[transition-state theory on r²SCAN+rVV10] amorphous SiO2 with a surface OH concentration of 4.1 × 10¹⁴ cm⁻², etch step (*O)SiF3 + COF2(g) → *OCOF + SiF4(g) (COF2 breaking the last Si-O back bond; once the site has reacted with 2 HF), Si site with initial Si-F bond lengths of 1.56, 1.57 and 1.57 Å and Si-O of 1.60 Å, cleavage of the 1.60 Å bond, 1.45 nm² surface cell (remark: this method missed its lab check on barriers; one patch of a glass that a learned potential made; one site of one small amorphous model; the surface is metastable, as it has a lower form): log10(r/s⁻¹) for barrier crossing per vacant site from the gas at 1 Torr and 25 °C = -21.2, log10(r/s⁻¹) for barrier crossing per vacant site from the gas at 1 Torr and 250 °C = -12.0, log10(r/s⁻¹) for barrier crossing per vacant site from the gas at 1 Torr and 600 °C = -6.9, log₁₀[k(25 °C)/s⁻¹] for reaction from the adsorbed complex = -17.8, log₁₀[k(250 °C)/s⁻¹] for reaction from the adsorbed complex = -5.6, log₁₀[k(600 °C)/s⁻¹] for reaction from the adsorbed complex = 0.9